[r²SCAN] monoclinic aluminum orthoniobate (C2/m), Ni at the Al position (Ni_{Al}), 1 of 6 replaced (remark: doubtful): calculated widest band gap in the vicinity of the Fermi level = 0.983 eV
[DSH] cesium scandium sulfide (CsScS2) (R-3m), Ti at the Sc position (Ti_{Sc}), 1 of 7 replaced (remark: doubtful): calculated widest band gap in the vicinity of the Fermi level = 3.299 eV
[mBEEF] SnSi4C (P3m1), B at the C position (B_{C}), 1 of 4 replaced: calculated widest band gap in the vicinity of the Fermi level = 0.284 eV, calculated E_gap (HOMO-LUMO) = 0.000 eV
[HSE06] MoGa3 intermetallic (P4_2/mnm), Al at the Ga position (Al_{Ga}) (3-fold site), 1 of 24 replaced: calculated widest band gap in the vicinity of the Fermi level = 0.488 eV, calculated E_gap (HOMO-LUMO) = 0.488 eV